First-principles data

According to HSE06 on r²SCAN geometries, an O atom (bonded to 1 In, 1 Ga and 1 Zn; 4.00 Å from the defect) at an O vacancy holding two H (charge 0; as one H on metal and a hydroxyl; the missing O was bonded to 3 In; nearest metals In at 2.0 Å, In at 2.1 Å, In at 2.3 Å, Zn at 3.0 Å and Zn at 3.2 Å) in amorphous InGaZnO4 (remark: such values missed their lab check; a learned potential made the glass; it may ionize in a larger cell; includes a lasting rearrangement of the glass) has a ¹⁷O C_Q of 3.80 MHz.
According to HSE, a vacancy of Si in beta-Si3N4 (P63/m) (charge 0, spin 1, about Cs symmetry, nucleus: Si with 4 N at 1.71 to 1.74 Å, 1.71 Å from the atom with the most spin, mean of 2 alike) has a N↑ − N↓ in the atom's Voronoi cell of 0.005 electrons, a spin-up minus spin-down s occupation in the atom's PAW sphere of -0.003 electrons, a l = 1 component of the spin population in the atom's PAW sphere of -0.009 electrons and a d-orbital spin population in the atom's PAW sphere of 0.009 electrons.